Task: estimate the r2SCAN+rVV10 result for a surface O atom (bonded to Si, and to Si of the adsorbate; accepting an H bond from O; 1.1 Å below the adsorbate-free surface's top heavy atom) beside reacted SiCl2 (inserted into a surface Si-O bond) on SiO₂ (amorphous, 4.1 surface OH per nm²) (surface coverage 0.69 nm⁻²) (remark: one small patch, and a learned potential made the glass; the surface is metastable, as it has a lower form; other products may be lower).
Answer: length of the O–Si bond 1.63 Å, oxygen–silicon bond distance to the adsorbate 1.64 Å and H···A distance as acceptor A in O–H···A 2.08 Å